- LaPrSn6 [P4/mmm]: DFT-r2SCAN (remark: 4f moments left out) total magnetic moment per atom 0.00 Bohr magnetons per atom
- hexagonal SnPt2Cs [P63/mmc, No. 194]: DFT-r2SCAN total magnetic moment per atom 0.00 Bohr magnetons per atom
- tetragonal Fe4MoGe4 [I4/m, No. 87]: DFT-r2SCAN total magnetic moment per atom 0.00 Bohr magnetons per atom
- rhombohedral Ir2Te3 [R-3c, No. 167]: DFT-r2SCAN total magnetic moment per atom 0.00 Bohr magnetons per atom
- tetragonal Ac2O2Te [I4/mmm, No. 139]: r²SCAN+rVV10 total magnetic moment per atom 0.00 Bohr magnetons per atom
- SrCa3CdO5 [Immm]: DFT-r2SCAN total magnetic moment per atom 0.00 Bohr magnetons per atom
- rhombohedral Cu2Zr2As3 [R-3m, No. 166]: DFT-r2SCAN total magnetic moment per atom 0.00 Bohr magnetons per atom
- Ba3Y2Hf2Si16N28 [P3m1]: DFT-r2SCAN total magnetic moment per atom 0.00 Bohr magnetons per atom